Computed values

## PdSbZr2 (P2_1/m)
r²SCAN results
R(450 nm): 46 %
R(550 nm): 43 %
R(633 nm): 45 %
R(650 nm): 45 %

## Ca3LaSe4 (Cmmm)
r2SCAN+rVV10 results
R(450 nm): 15 %
R(550 nm): 11 %
R(633 nm): 8 %
R(650 nm): 8 %